Q: What does PBEsol give for the band of the antisymmetric C-H stretch of CH3 bonded to Si (4 modes per cell) at the reacting site after the step O-H* + SiMe2(NMe2)2 → O-SiMe2(NMe2)* + HNMe2 on α-cristobalite SiO2(101) with a single-silanol density of 4.9 nm⁻² (1.6 nm² cell) (remark: not checked against measurements; the product may have lower forms; rough, from few k-points)?
A: The infrared intensity (per cell, summed over both in-plane directions) is 10 km/mol.

Task: estimate the PBEsol result for the band of the bend of GeH bonded to three Si (2 modes per cell) at the reacting site before the step H* + H* → H2(g) (at the two atoms of one dimer (Si-H and Ge-H)) on otherwise clean Si(001)-2×1 (2.4 nm² cell) (remark: not checked against measurements).
Answer: infrared intensity (per cell, field normal to the surface) 0.1 km/mol